compound  case  functional  remark  outward kinetic energy left to the ZrF2O once it has escaped (estimated after a recoil of 13.88 eV) [eV]  outward kinetic energy left to the ZrF2O once it has escaped (estimated after a recoil of 14.36 eV) [eV]  outward kinetic energy left to the ZrF2O once it has escaped (estimated after a recoil of 23.93 eV) [eV]
fluorinated monoclinic ZrO2(001), with 7.5 bridging F per nm²  recoil ejection of ZrF2 from the surface, kick along the outward normal to the group ZrF2 as a whole with ligands that it shared with its neighbours, which has 4 Zr-O and 2 F-Zr bonds to the surface and whose Zr lies 1.14 Å below the highest atom, 1.07 nm² cell at 0 K  r2SCAN molecular dynamics  not checked against measurements  0.75  1.39  10.84